| Formula | System | Method | Remark | Core-level Zn 2p binding-energy shift (relative to its element's mean in the defect-free film) [eV] |
|---|---|---|---|---|
| amorphous In-Ga-Zn oxide (In:Ga:Zn = 1:3:2) | Zn atom (neighbours O at 2.01, 2.02, 2.07, 2.13 and 2.25 Å; nearest metal Zn at 2.68 Å), defect-free, quenched sample 4 | HSE06 ΔSCF on r2SCAN geometries | not checked against measurements; a learned potential made the glass | -0.20 |